Calculated properties

the reaction CH2C(C)CH2* → CH2C(C)CH* + H* on Ru(0001)
functional: r²SCAN+rVV10//rev-vdW-DF2
remark: the same calculation in rev-vdW-DF2 missed its lab check
forward barrier E_a,fwd, referenced to the adsorbed reactant: 0.63 eV

MoO2(CH3)Cl* → MoO2Cl* + CH3* on Mo(111)
functional: RPBE//rev-vdW-DF2
forward barrier E_a,fwd, referenced to the adsorbed reactant: 0.02 eV

RhO(CH2CHCH2)* → Rh(CH2CHCH2)* + O* on Rh(211)
functional: RPBE//rev-vdW-DF2
forward barrier E_a,fwd, referenced to the adsorbed reactant: 0.33 eV